r2SCAN+rVV10 with PBEsol's Born charges and ε∞ run on Sr4Sn3O10 in the Ruddlesden-Popper structure, stress-free cell, P21/c, ideal RP setting with a ≤ b, monodomain state at 0 K, mechanically clamped (remark: the Ruddlesden-Popper cell can't hold tilts that may lower it) finished: a-axis static dielectric constant = 17.3, b-axis static dielectric constant = 17.3, static k value in the c direction = 13.4